DFT results

Calculations on Mo6IrPt (space group Pm-3) with DFT-PBEsol yield a density of states within about 0.4 eV of the Fermi level of 1.073 states/eV per atom, a shear modulus (Hill average) of 100.6 GPa, a Young's modulus (Hill average) of 271.3 GPa, a highest zone-centre vibration of the computed cell of 276.1 cm⁻¹, an energy of mixing from Mo3Ir and Mo3Pt in the Pm-3n structure of 8.249 meV/atom and a Poisson's ratio (Hill average) of 0.348.
With rVV10, we obtain for PbSTe (space group P63mc) a density of 6.975 g/cm³, a mean distance to the nearest neighbour of 2.983 Å, a lattice constant a of 4.198 Å, a lattice constant c of 11.44 Å and a mean distance from the Pb site to its 6 nearest neighbours of 3.043 Å.
Calculations on HfIn3N4 (space group Pm-3m) (-0.8% biaxial strain in the (110) plane) with DFT-r2SCAN yield a density of states within about 0.2 eV of the Fermi level of 0.263 states/eV per atom, an energy relative to the unstrained cell of 1.400 meV/atom and a mean in-plane stress, positive in tension of -2.208 GPa.
With SCAN, we obtain for Hf3TiC4 (space group P4/mmm) a volume of 11.8 Å³/atom.
Calculations on Al6AsN5 (space group P31m) with DFT (LDA) yield a mean electron mass of 0.28 m_e.
Calculations on MgBe2N2 (space group P-3m1) with DFT-PBEsol yield a bulk modulus of 193 GPa.
Calculations on Si5GeSn4 (space group I-4m2) (at 2 GPa) with PBEsol0+SOC yield a volume of 24.6 Å³/atom.
Calculations on LiTiPdGa (space group F-43m) with DFT-r2SCAN yield a mean lattice thermal conductivity at 300 K of 15.97 W/(m K) and a mean lattice thermal conductivity at 300 K with a single isotope of each element of 16.96 W/(m K).